Simulation summary

triclinic NiMn₃Cr₂P₆O₂₄ [P1, No. 1] by r²SCAN+U => energy above the convex hull 86 meV per atom, mass density 3.59 g cm⁻³
orthorhombic Zn₅Ni [Amm2, No. 38] by DFT (r2SCAN) => product of resistivity and electron mean free path along the least favourable axis 10.6 ×10⁻¹⁶ Ω m²
Tl2AgBiF6 [C2/m] by DFT (r2SCAN) => energy above the convex hull 61 meV per atom, cohesive energy (E_coh) 3.46 eV atom⁻¹, mass density 7.39 g cm⁻³, E_form (SOC) -1.900 eV atom⁻¹
monoclinic Al₈CuRh₂ [C2/m, No. 12] by DFT (r2SCAN) => mean Bader effective charge QB of Rh -4.21 e, mean Bader effective charge QB of Cu -1.61 e, mean Bader effective charge QB of Al 1.30 e
orthorhombic Au₂RbFr [Amm2, No. 38] by DFT (r2SCAN) => enthalpy of formation -0.3 eV atom⁻¹
Y4GeSe2S [P2/m] by DFT (r2SCAN) => shear modulus of elasticity 52.0 GPa, Young's modulus 128 GPa, Poisson's coefficient ν 0.23, mass density 5.40 g cm⁻³, bulk modulus B 80.2 GPa, universal elastic anisotropy (AU) 0.80
triclinic C₄H₁₄CaN₂O₇ [P-1, No. 2] by r²SCAN+rVV10 => hole effective mass along [100] 1.1 m_e, hole effective mass at 15 degrees from the direction perpendicular to the ab plane 22 m_e, mh* (20° from b) 42 m_e
Y2TeSe [R3m] by r²SCAN+rVV10 => cell volume per atom 26 Å³/atom
Ba3LaAl2O8 [P2/c] by DFT (r2SCAN) => electron band mass 8.60 m_e
monoclinic MnBiO₄ [P2/c, No. 13] by r²SCAN+U => largest sphere-integrated spin magnetisation 2.60 Bohr magnetons
TbMg [Pm-3m] by DFT (r2SCAN) => lightness in the CIE L*a*b* color space 80, CIELAB a* (+ red, − green) 2, b* value -1, CIE 1976 a,b chroma 3
hexagonal NbK₃F₈ [P6₃mc, No. 186] by DFT (r2SCAN) => size of the Nb NMR quadrupolar coupling CQ 39.6 MHz, highest nuclear quadrupole resonance frequency of niobium 6.61 MHz